Computed values

NbPd$_3$(001) deposited on GaAs(110) by r2SCAN+rVV10 with HSE06 band edges (remark: this method failed a lab check: a barrier's change between two metals on one substrate) → electron injection barrier 0.45 eV, hole injection barrier 0.86 eV